{"compound": "AuIn2Sb2", "space_group": "P-1", "system": "under biaxial strain of +1.5% in the (001) plane", "method": "DFT (PBEsol)", "longest In–neighbour distance in the first coordination sphere [Å]": 3.669, "lattice strain Δd/d_0 of the (001) planes [%]": -1.182}